Computed values

β-Ga2O3, pair made of C substituting for O and a missing O atom (C_{O}–v_{O}), at O sites with 3 Ga neighbors (average 1.91 Å) and 4 Ga neighbors (average 2.01 Å), spin moment 1 μB in the +1 charge state and 0 μB in the 0 charge state, with the 0 charge state in a metastable structure by HISS (remark: one charge is never the lowest (negative U); the host also self-traps holes; such barriers missed their lab check, and real ones can be far lower) -> classical barrier to hole trapping by the defect in charge state 0, from configuration-coordinate curves 1.57 eV, Marcus-theory energy barrier to hole capture, initial charge 0 2.23 eV
reaction SiH(CH3)3* → SiH(CH3)2* + CH3* on Ir(111) precovered with 1.9 hfac per nm², 1.61 nm² cell, hfac: hexafluoroacetylacetonate by rev-vdW-DF2 (remark: this method missed its lab check on clean surfaces' barriers; the barrier may be too high, as the path starts above the reactants' lowest state; the clean surface's value is doubtful; the clean surface's cell may differ in width; further bonds break past the saddle) -> ΔETS relative to the clean surface (gas-phase reference for both) 0.71 eV